At the r2SCAN level, a neutral missing C atom (VC) in Y₆C₂N (space group No. 12) (36-atom simulation cell) shows an average displacement of first-nearest-neighbor atoms away from the defect site of 0.097 Å and a displacement d_max of the most displaced host atom of 0.113 Å.

At the vdW-DF3-opt1 level, the (110) surface of RuRhAlSi (space group F-43m) (6.2 Å film) (remark: doubtful: it includes the strain energy of another functional's geometry) shows an E_surf of 1.91 J/m^2.

At the PBEsol level, a (100)-oriented surface of Cs₂SnBr₄I₂ (space group No. 139) (15.9 Å slab) shows an ionization potential of 6.26 eV.

At the HSE06+D3 level, a sheet of CrS2 (space group R3m) (1 layer) shows a computed E_gap of 1.50 eV.